- hexagonal Hf1 S2 Sr1 in P6_3/mmc: r2SCAN density ρ 6.48 g/cc, formation energy ΔE_cp relative to the most competing phases 334 meV/atom, cohesive energy 5.26 eV per atom, DOS at E_F 0.38 per eV per atom
- hexagonal Mg3BN3: HSE06 calculated direct gap E_g^dir 2.53 eV
- Be2GeS4 in P-42m, temperature: 300, grain: 20: Boltzmann equation in PET-MAD, on a structure that the potential relaxed and DFT didn't orientationally averaged lattice thermal conductivity κ_lat with grain-boundary scattering (d = 20 nm, T = 300 K, ML potential, BTE) 6.21 W/mK
- fluorite TiO2 in Fm-3m: HSE06 calculated direct gap E_g^dir 3.35 eV [experiment: TiO2 (anatase, I41/amd): smallest direct gap = 3.5 eV]
- TiNbVO6 in Cm: derived from displacements and Berry phases for the dielectric response (r2SCAN) mean wavenumber of the polar vibrational modes 46 1/cm
- tetragonal O6 Ti2 V1 in P4_2/mnm: r2SCAN+U density ρ 4.37 g/cc, formation energy ΔE_cp relative to the most competing phases 21 meV/atom
- cubic Cu4 Mn1 Sn1 in F-43m: r2SCAN shear modulus 63 GPa, Young's modulus (Y) 163 GPa
- Pd2S3 in Pmmn: r2SCAN+rVV10 density ρ 4.84 g/cc, cohesive energy 3.93 eV per atom